Simulation summary

According to TASK, interstitial H near the interface of Si3N4 with GaN of either polarity (in the amorphous Si3N4 layer adjoining the N face of GaN, (000-1), 0.9 Å away from interface 2, the +1 charge state binding to 1 N, the -1 state to 1 Si) (remark: one site in one model; the same calculation in HSE06 missed its lab check) has a transition level above valence band of GaN (+1/-1) of 2.68 eV.

According to TASK, nitrogen vacancy near the Al2O3/GaN(0001) interface (1.5 Å into GaN from interface 1, Ga-face GaN (0001) / Al2O3, 4-fold Ga coordination) (remark: one site in one model; the defect moves or rebonds away from this site; includes a wider rearrangement of the stack; not converged with the cell's size; the same calculation in HSE06 missed its lab check) has a transition level above valence band of GaN (+3/+1) of 0.99 eV.

At the TASK level, oxygen vacancy near the SiO2/GaN(1-100) interface (distance to interface 2 = 2.2 Å, in a-SiO2, Si coordination number 2) (remark: one site in one model; the same calculation in HSE06 missed its lab check) shows a transition level above valence band of GaN (+2/0) of 0.63 eV.

At the r2SCAN level, an H interstitial near where pseudomorphic Al0.25Ga0.75N meets the (0001) face of GaN (5.2 Å into the Al0.25Ga0.75N from interface 2, the N face, (000-1), of GaN against Al0.25Ga0.75N, bonded to 1 Ga + 1 N at charge +1, bonded to 3 Ga at charge -1) (remark: one site in one model; a metastable level in HSE06; the same calculation in HSE06 missed its lab check) shows a transition level above valence band of GaN (0/-1) of 1.34 eV.